Calculations on F-43m InP with [Sn_P] = 1.2×10²¹ cm⁻³ (6.25% of P sites) (periodic array of neutral dopants, at the undoped r2SCAN+rVV10 lattice, site symmetry -43m) with DFT-r2SCAN (remark: not checked against measurements) yield an average Sn nearest-neighbor distance of 2.707 Å, a Sn offset from the regular lattice position of 0.00 Å and an average bond length of the replaced host atom before doping of 2.549 Å.

With r2SCAN+rVV10, we obtain for Sn_In-substituted γ-InSe (R3m) at an Sn fraction of 2% on the In site, 3.4×10²⁰ cm⁻³ (bulk layered crystal, periodic array of neutral dopants, site beside 3 Se and 1 In (in its layer's upper half, along z), at the undoped r2SCAN+rVV10 lattice, site symmetry m) (remark: not checked against measurements; another form is close in energy, and other methods may prefer it) an average Sn nearest-neighbor distance of 2.764 Å, a min. NN distance of Sn of 2.676 Å, a maximum Sn–ligand bond length of 2.960 Å, a Sn offset from the regular lattice position of 0.24 Å, a total moment μ_tot per dopant of 0.99 μ_B and an average bond length of the replaced host atom before doping of 2.680 Å.

With DFT-r2SCAN, we obtain for SrTiO₃ in the cubic Pm-3m structure with 12.5% of the Ti atoms replaced by Sn (2.1×10²¹ cm⁻³) (periodic array of neutral dopants, at the undoped r2SCAN lattice, site symmetry m-3m) (remark: not checked against measurements; forms that distort the whole host were lower) an average Sn nearest-neighbor distance of 2.005 Å, a Sn offset from the regular lattice position of 0.00 Å and an average bond length of the replaced host atom before doping of 1.953 Å.

With DFT-r2SCAN, we obtain for Sn-doped InAlP₂ (P-4m2, 1.4×10²¹ cm⁻³, 12.5% of In sites substituted) (ordered alloy, periodic array of neutral dopants, at the undoped r2SCAN lattice, site symmetry -42m) (remark: not checked against measurements) an average Sn nearest-neighbor distance of 2.579 Å, a Sn offset from the regular lattice position of 0.00 Å and an average bond length of the replaced host atom before doping of 2.538 Å.